CaO3V (Cmcm, orthorhombic)
functional: GGA-PBEsol
magnetization M: 0.20 μ_B/atom